First-principles data

Ta2ZrN3 (Ima2) by OFR2 -> D(E) averaged from about 0.4 eV below to about 0.4 eV above E_F 0.247 states/eV per atom
CuNiBi2In8 (I4/mmm, No. 139) by DFT-HSE06 -> D(E) averaged from about 0.4 eV below to about 0.4 eV above E_F 0.380 states/eV per atom, maximum zone-centre vibrational frequency of the computational cell 166.1 cm^-1, mixing energy relative to NiBiIn4 and CuBiIn4 in the P4/mmm structure 0.030 meV per atom
Ti2BiSbAs2 (Cm, No. 8) by r2SCAN+rVV10 -> D(E) averaged from about 0.4 eV below to about 0.4 eV above E_F 0.323 states/eV per atom, mixing energy relative to Ti2BiSb3 and Ti2BiAs3 in the Fmm2 structure 9.206 meV per atom
lead sulfide (R-3m, No. 166), on the lattice of HgS by r2SCAN+rVV10 -> D(E) averaged from about 0.4 eV below to about 0.4 eV above E_F 0.033 states/eV per atom, maximum zone-centre vibrational frequency of the computational cell 261.5 cm^-1
MoMnIrGe (Imm2, No. 44) by r2SCAN+rVV10 (remark: doubtful) -> D(E) averaged from about 0.4 eV below to about 0.4 eV above E_F 0.323 states/eV per atom, spin polarization P close to the Fermi level 68.28 %, largest atomic spin magnetic moment 3.226 μB
Ta3WNi2 (Fmm2, No. 42) by DFT-HSE06 -> D(E) averaged from about 0.4 eV below to about 0.4 eV above E_F 0.606 states/eV per atom, maximum zone-centre vibrational frequency of the computational cell 365.9 cm^-1, mixing energy relative to W2Ni and Ta2Ni in the I4/mcm structure -18.70 meV per atom
SnCdZnO3 (P-3m1) by DFT-PBEsol -> D(E) averaged from about 0.4 eV below to about 0.4 eV above E_F 0.122 states/eV per atom, Voigt–Reuss–Hill shear modulus 32.94 GPa, Hill Young's modulus E_H 91.56 GPa, C11 166.2 GPa, C12 122.6 GPa, C13 112.3 GPa
copper germanium sulfide (P31m, No. 157), on the lattice of Cu2GeSe3 by SOGGA (remark: doubtful: a control may not isolate what it is meant to, or may not be quite as described) -> D(E) averaged from about 0.4 eV below to about 0.4 eV above E_F 0.510 states/eV per atom
NbW4Mo (P-1, No. 2) by BEEF-vdW -> D(E) averaged from about 0.4 eV below to about 0.4 eV above E_F 0.435 states/eV per atom
Pt9MgAl2 (P-3m1, No. 164), on the lattice of Pt9Al2Ga by DFT-r2SCAN -> D(E) averaged from about 0.4 eV below to about 0.4 eV above E_F 0.609 states/eV per atom
ZrV5C6 (P4/mmm, No. 123) by HSE12 -> D(E) averaged from about 0.4 eV below to about 0.4 eV above E_F 0.380 states/eV per atom
Mo3PdSe8 (R-3) by DFT-HSE06 -> D(E) averaged from about 0.4 eV below to about 0.4 eV above E_F 0.178 states/eV per atom, spin polarization P close to the Fermi level -72.75 %, largest atomic spin magnetic moment 1.780 μB, mixing energy relative to PdSe2 and MoSe2 in the Pbca structure -0.837 meV per atom
ScW5 (P2/m, No. 10) by DFT-r2SCAN -> D(E) averaged from about 0.4 eV below to about 0.4 eV above E_F 0.655 states/eV per atom
HfTa5C6 (P-3m1, No. 164) by vdW-DF-cx -> D(E) averaged from about 0.4 eV below to about 0.4 eV above E_F 0.297 states/eV per atom
AgCuAlTe3 (P1, No. 1), on the lattice of AgMnAlTe3 by DFT-r2SCAN -> D(E) averaged from about 0.4 eV below to about 0.4 eV above E_F 0.540 states/eV per atom, maximum zone-centre vibrational frequency of the computational cell 288.4 cm^-1
Ga5AlN4As2 (P3m1, No. 156) by DFT-HSE06 -> D(E) averaged from about 0.4 eV below to about 0.4 eV above E_F 0.181 states/eV per atom